[r2SCAN + T-matrix and Boltzmann transport] BN in F-43m, Be on B's site, charge -1, no free-carrier scattering, 1e20 defects/cm³ (remark: this method missed its lab check on dopants that give free carriers): mean rate of pure mass-difference scattering of phonons by defects at 3 THz = 0.00045 ns⁻¹, mean rate of pure mass-difference scattering of phonons by defects at 4 THz = 0.0015 ns⁻¹, mean rate of pure mass-difference scattering of phonons by defects at 6 THz = 0.0078 ns⁻¹, mean rate of pure mass-difference scattering of phonons by defects at 8 THz = 0.026 ns⁻¹, mean rate of pure mass-difference scattering of phonons by defects at 12 THz = 0.16 ns⁻¹, mean rate of pure mass-difference scattering of phonons by defects at 16 THz = 0.80 ns⁻¹
[r2SCAN + T-matrix and Boltzmann transport] zincblende AlAs in F-43m, No. 216, Ta incorporated on the Al sublattice, defect conc. 1E20/cm³, zero charge, 2 unpaired e⁻ (remark: this method missed its lab check; leaves out scattering by the defect's spin or reorientation): mean rate of pure mass-difference scattering of phonons by defects at 0.5 THz = 0.073 ns⁻¹, mean rate of pure mass-difference scattering of phonons by defects at 1 THz = 1.8 ns⁻¹, mean rate of pure mass-difference scattering of phonons by defects at 1.5 THz = 26 ns⁻¹, mean rate of pure mass-difference scattering of phonons by defects at 2 THz = 200 ns⁻¹, mean rate of pure mass-difference scattering of phonons by defects at 3 THz = 47 ns⁻¹, mean rate of pure mass-difference scattering of phonons by defects at 4 THz = 42 ns⁻¹
[r2SCAN + T-matrix and Boltzmann transport] β-Ga2O3, Nb incorporated on the Ga sublattice, 1×10²⁰ defects per cm³ on octahedral gallium sites, each of charge +2, ignoring scattering by free electrons and holes (remark: this method missed its lab check on dopants that give free carriers): mean rate of pure mass-difference scattering of phonons by defects at 1.5 THz = 0.052 ns⁻¹, mean rate of pure mass-difference scattering of phonons by defects at 2 THz = 0.21 ns⁻¹, mean rate of pure mass-difference scattering of phonons by defects at 3 THz = 1.4 ns⁻¹, mean rate of pure mass-difference scattering of phonons by defects at 4 THz = 8.2 ns⁻¹, mean rate of pure mass-difference scattering of phonons by defects at 6 THz = 6.0 ns⁻¹
[PBEsol (partly with r2SCAN force constants) + T-matrix and Boltzmann transport] C in Fd-3m, No. 227, substitutional Mo dopant, defect conc. 1E20/cm³, zero charge, 2 unpaired e⁻ (remark: the same calculation in r2SCAN missed its lab check; leaves out scattering by the defect's spin or reorientation; from a small supercell, whose images affect the defect strongly): mean rate of pure mass-difference scattering of phonons by defects at 4 THz = 3.6 ns⁻¹, mean rate of pure mass-difference scattering of phonons by defects at 6 THz = 45 ns⁻¹, mean rate of pure mass-difference scattering of phonons by defects at 8 THz = 660 ns⁻¹, mean rate of pure mass-difference scattering of phonons by defects at 12 THz = 130 ns⁻¹, mean rate of pure mass-difference scattering of phonons by defects at 16 THz = 63 ns⁻¹, mean rate of pure mass-difference scattering of phonons by defects at 24 THz = 79 ns⁻¹
[HSE06 (partly with r2SCAN force constants) + T-matrix and Boltzmann transport] B4 ZnO, La incorporated on the Zn sublattice, q = +1, n_def = 1 × 10²⁰ cm⁻³, no scattering by free carriers (remark: the same calculation in r2SCAN missed its lab check on dopants that give free carriers): mean rate of pure mass-difference scattering of phonons by defects at 1.5 THz = 1.7 ns⁻¹, mean rate of pure mass-difference scattering of phonons by defects at 2 THz = 9.6 ns⁻¹, mean rate of pure mass-difference scattering of phonons by defects at 3 THz = 36 ns⁻¹, mean rate of pure mass-difference scattering of phonons by defects at 4 THz = 24 ns⁻¹
[PBEsol (partly with r2SCAN force constants) + T-matrix and Boltzmann transport] wurtzite BeO, C incorporated on the Be sublattice, q = +2, n_def = 1 × 10²⁰ cm⁻³, no scattering by free carriers (remark: the same calculation in r2SCAN missed its lab check on dopants that give free carriers): mean rate of pure mass-difference scattering of phonons by defects at 3 THz = 0.0059 ns⁻¹, mean rate of pure mass-difference scattering of phonons by defects at 4 THz = 0.019 ns⁻¹, mean rate of pure mass-difference scattering of phonons by defects at 6 THz = 0.11 ns⁻¹, mean rate of pure mass-difference scattering of phonons by defects at 8 THz = 0.45 ns⁻¹, mean rate of pure mass-difference scattering of phonons by defects at 12 THz = 2.9 ns⁻¹, mean rate of pure mass-difference scattering of phonons by defects at 16 THz = 2.9 ns⁻¹
[r2SCAN + T-matrix and Boltzmann transport] GaInZnO4 in R3m, No. 160, Ti incorporated on the Zn sublattice, ordered host, 1×10²⁰ defects per cm³ in charge state +2, excluding free-carrier scattering (remark: this method missed its lab check on dopants that give free carriers; the real, disordered material conducts heat much less well): mean rate of pure mass-difference scattering of phonons by defects at 0.5 THz = 0.00037 ns⁻¹, mean rate of pure mass-difference scattering of phonons by defects at 1 THz = 0.0062 ns⁻¹, mean rate of pure mass-difference scattering of phonons by defects at 1.5 THz = 0.034 ns⁻¹, mean rate of pure mass-difference scattering of phonons by defects at 2 THz = 0.14 ns⁻¹, mean rate of pure mass-difference scattering of phonons by defects at 3 THz = 1.9 ns⁻¹, mean rate of pure mass-difference scattering of phonons by defects at 4 THz = 6.0 ns⁻¹
[r2SCAN + T-matrix and Boltzmann transport] 4H-SiC in P63mc, Ni on C's site, 4H polytype, quasi-cubic (k) C site, neutral, 1e20 defects/cm³ (remark: this method missed its lab check): mean rate of pure mass-difference scattering of phonons by defects at 2 THz = 0.22 ns⁻¹, mean rate of pure mass-difference scattering of phonons by defects at 3 THz = 1.3 ns⁻¹, mean rate of pure mass-difference scattering of phonons by defects at 4 THz = 5.6 ns⁻¹, mean rate of pure mass-difference scattering of phonons by defects at 6 THz = 76 ns⁻¹, mean rate of pure mass-difference scattering of phonons by defects at 8 THz = 130 ns⁻¹, mean rate of pure mass-difference scattering of phonons by defects at 12 THz = 53 ns⁻¹
[PBEsol (partly with r2SCAN force constants) + T-matrix and Boltzmann transport] alpha-Al2O3, Li incorporated on the Al sublattice, q = -2, n_def = 1 × 10²⁰ cm⁻³, no scattering by free carriers (remark: the same calculation in r2SCAN missed its lab check on dopants that give free carriers): mean rate of pure mass-difference scattering of phonons by defects at 2 THz = 0.042 ns⁻¹, mean rate of pure mass-difference scattering of phonons by defects at 3 THz = 0.21 ns⁻¹, mean rate of pure mass-difference scattering of phonons by defects at 4 THz = 0.67 ns⁻¹, mean rate of pure mass-difference scattering of phonons by defects at 6 THz = 3.9 ns⁻¹, mean rate of pure mass-difference scattering of phonons by defects at 8 THz = 17 ns⁻¹, mean rate of pure mass-difference scattering of phonons by defects at 12 THz = 25 ns⁻¹
[r2SCAN + T-matrix and Boltzmann transport] zincblende GeSi in F-43m, No. 216, In incorporated on the Ge sublattice, ordered host, 1×10²⁰ defects per cm³ in charge state -1, excluding free-carrier scattering (remark: this method missed its lab check on dopants that give free carriers; the real, disordered material conducts heat much less well): mean rate of pure mass-difference scattering of phonons by defects at 0.5 THz = 0.0033 ns⁻¹, mean rate of pure mass-difference scattering of phonons by defects at 1 THz = 0.062 ns⁻¹, mean rate of pure mass-difference scattering of phonons by defects at 1.5 THz = 0.42 ns⁻¹, mean rate of pure mass-difference scattering of phonons by defects at 2 THz = 2.5 ns⁻¹, mean rate of pure mass-difference scattering of phonons by defects at 3 THz = 28 ns⁻¹, mean rate of pure mass-difference scattering of phonons by defects at 4 THz = 16 ns⁻¹
[r2SCAN + T-matrix and Boltzmann transport] c-In2O3, P incorporated on the O sublattice, charge state +1, off-center P, free-carrier scattering neglected, defect concentration 1×10²⁰ cm⁻³ (remark: this method missed its lab check on dopants that give free carriers): mean rate of pure mass-difference scattering of phonons by defects at 0.5 THz = 0.00026 ns⁻¹, mean rate of pure mass-difference scattering of phonons by defects at 1 THz = 0.0041 ns⁻¹, mean rate of pure mass-difference scattering of phonons by defects at 1.5 THz = 0.020 ns⁻¹, mean rate of pure mass-difference scattering of phonons by defects at 2 THz = 0.065 ns⁻¹, mean rate of pure mass-difference scattering of phonons by defects at 3 THz = 0.24 ns⁻¹, mean rate of pure mass-difference scattering of phonons by defects at 4 THz = 0.32 ns⁻¹
[HSE06 (partly with r2SCAN force constants) + T-matrix and Boltzmann transport] rocksalt MgO, Pt incorporated on the Mg sublattice, q = +2, n_def = 1 × 10²⁰ cm⁻³, no scattering by free carriers (remark: the same calculation in r2SCAN missed its lab check on dopants that give free carriers): mean rate of pure mass-difference scattering of phonons by defects at 2 THz = 12 ns⁻¹, mean rate of pure mass-difference scattering of phonons by defects at 3 THz = 550 ns⁻¹, mean rate of pure mass-difference scattering of phonons by defects at 4 THz = 170 ns⁻¹, mean rate of pure mass-difference scattering of phonons by defects at 6 THz = 46 ns⁻¹, mean rate of pure mass-difference scattering of phonons by defects at 8 THz = 26 ns⁻¹, mean rate of pure mass-difference scattering of phonons by defects at 12 THz = 22 ns⁻¹